We ran rev-vdW-DF2 on the reaction CH4* → CH3* + H* on Al-terminated RuAl(100) precovered with 5.6 CH3 per nm² (1.07 nm² cell) (remark: this method missed its lab check on clean surfaces' barriers) and found that its activation energy from the adsorbed reactant is 1.48 eV, its apparent activation energy relative to the gas-phase reactant is 1.33 eV and its transition-state destabilisation relative to the clean surface, both energies referenced to the gas (positive = less stable) is -0.05 eV.
We ran rev-vdW-DF2 on Ru(10-15): cyclo[CH(O)CHCHCHCH]* → cyclo[CCH(O)CHCHCH]* + H* (remark: this method missed its lab check) and found that its activation energy from the adsorbed reactant is 0.52 eV.
When the reaction chd* → cyclo[CH2CHCHCHCHCH]* + H* on Si-terminated Mo5Si3(110) (chd: 1,3-cyclohexadiene) is calculated with RPBE//rev-vdW-DF2 (remark: the barrier may be too low, as DFT didn't follow the whole path), the activation energy from the adsorbed reactant is 0.90 eV and the apparent activation energy relative to the gas-phase reactant is 0.41 eV.
When the reaction SiHN(C(CH3)(NCH3))(CH3)* → SiN(C(CH3)(NCH3))(CH3)* + H* on Si-terminated MnP-type RhSi(011) (axes b < a < c) is calculated with optB88-vdW//rev-vdW-DF2 (remark: the same calculation in rev-vdW-DF2 missed its lab check), the activation energy from the adsorbed reactant is 0.42 eV.
When Cl elimination from adsorbed cyclo[C(CH2CH3)(SiCl)CHCHCHCH] to adsorbed cyclo[C(CH2CH3)(Si)CHCHCHCH] plus adsorbed Cl on the Si-terminated NiSi2(111) surface is calculated with RPBE//rev-vdW-DF2, the activation energy from the adsorbed reactant is 0.90 eV.
When SiBr3CH3(a) → SiBr2CH3(a) + Br(a) on the Si-terminated (111) face of TiSi2, Strukturbericht C54 is calculated with rev-vdW-DF2 (remark: this method missed its lab check), the activation energy from the adsorbed reactant is 0.49 eV and the apparent activation energy relative to the gas-phase reactant is 0.01 eV.
We ran rev-vdW-DF2 on the fragmentation of adsorbed Al(CH3CH(CH2)CH3)3 into surface-bound Al(CH3CH(CH2)CH3)2 and CH3CH(CH2)CH3 species on the (110) face of NiAl terminated by aluminum and nickel (remark: this method missed its lab check) and found that its activation energy from the adsorbed reactant is 0.08 eV and its apparent activation energy relative to the gas-phase reactant is -1.17 eV.
We ran rev-vdW-DF2 on the reaction Al(CH3)(Cp)* → Al(CH3)* + (Cp)* on Al/Sc-terminated Al3Sc(111) (remark: this method missed its lab check) and found that its activation energy from the adsorbed reactant is 0.16 eV.
When the reaction SiHCl3* → SiCl3* + H* on Si-terminated Mo3Si(110) is calculated with optB88-vdW//rev-vdW-DF2 (remark: the same calculation in rev-vdW-DF2 missed its lab check; the saddle is mainly another motion than the bond's breaking), the activation energy from the adsorbed reactant is 0.02 eV and the apparent activation energy relative to the gas-phase reactant is -0.54 eV.
When NH3* dissociation to NH2* + H* on NH/Rh(111) with 7.9 NH species/nm² (lateral cell area: 1.01 nm²) is calculated with RPBE//rev-vdW-DF2 (remark: the layer rearranges into a higher form than its reference, and a lower one may exist), the activation energy from the adsorbed reactant is 1.79 eV, the reverse reaction barrier with respect to separately adsorbed products is 0.27 eV and the apparent activation energy relative to the gas-phase reactant is 1.76 eV.
When CH3C(O)NC* dissociation into CH3CO* and CN* on Ir(111) is calculated with optB88-vdW//rev-vdW-DF2 (remark: the same calculation in rev-vdW-DF2 missed its lab check), the activation energy from the adsorbed reactant is 1.10 eV.
We ran rev-vdW-DF2 on the elementary step *Mo((CH3)3CN)(N(CH3)2) → *Mo(N(CH3)2) + *(CH3)3CN over Mo(321) (remark: this method missed its lab check; a ligand is bound by another atom than usual) and found that its activation energy from the adsorbed reactant is 0.65 eV.
We ran rev-vdW-DF2 on the reaction Al(N(CH3)2)Cl* → AlCl* + N(CH3)2* on Al-terminated Al3Ti(110) (remark: this method missed its lab check) and found that its activation energy from the adsorbed reactant is 0.97 eV.
When the reaction SiH3CH3* → SiH2CH3* + H* on Ni/Si-terminated NiSi(111) is calculated with optB88-vdW//rev-vdW-DF2 (remark: the same calculation in rev-vdW-DF2 missed its lab check), the activation energy from the adsorbed reactant is 0.28 eV and the apparent activation energy relative to the gas-phase reactant is -0.13 eV.
When the reaction SiH2N(CH3)2* → N(CH3)2* + SiH2* on Ni-terminated δ-Ni2Si(100) (axes b < a < c) is calculated with r2SCAN+rVV10//rev-vdW-DF2 (remark: the same calculation in rev-vdW-DF2 missed its lab check), the activation energy from the adsorbed reactant is 1.33 eV.
We ran r2SCAN+rVV10//rev-vdW-DF2 on the loss of one H atom from adsorbed CH2NH2 to the Cu(111) surface, leaving CHNH2* and H* (remark: the same calculation in rev-vdW-DF2 missed its lab check) and found that its activation energy from the adsorbed reactant is 1.10 eV.